Calculated properties

SG4 run on trigonal Sb2AlP2As (P-3m1) (remark: doubtful: the k-mesh, or the interpolation on it, may be too coarse) finished: electronic density of states near the Fermi level (within about 0.2 eV) = 0.380 states/eV per atom
AM05 run on rhombohedral NiAu2In4 (R-3m), same cell size and shape as PdAu2In4 finished: electronic density of states near the Fermi level (within about 0.2 eV) = 0.434 states/eV per atom
r2SCAN+D3(BJ) run on rhombohedral TeS2 (R-3m), +3.6% [11-20] uniaxial strain (remark: without LO-TO splitting) finished: ω_max(Γ) = 285 cm-1
HSE03 run on tetragonal Ta8Cu (I4/mmm) finished: electronic density of states near the Fermi level (within about 0.2 eV) = 0.750 states/eV per atom